compound & system & method & remark & optical (vertical) defect level for charge -2 → -3, referenced to the valence band edge of In$_{0.5}$Ga$_{0.5}$As [eV] & reorganisation energy released in charge state -3 after vertical charge transition from -2 [eV] & optical (vertical) defect level for charge -3 → -2, referenced to the valence band edge of In$_{0.5}$Ga$_{0.5}$As [eV] & reorganisation energy released in charge state -2 after vertical charge transition from -3 [eV] & 1D configuration coordinate offset ΔQ, charge states -2/-3 [amu^½ Å] \\
\hline
an In vacancy near the interface of Al2O3 on As-terminated In0.5Ga0.5As(001) & 5.4 Å into the In0.5Ga0.5As from interface 2, the lower As-terminated (001) face of In0.5Ga0.5As against Al2O3, at a site bonded to 4 As & HSE06 & one site in one model; one charge is only metastable; this method missed its lab check & 1.15 & 0.41 & 0.46 & 0.27 & 5.6 \\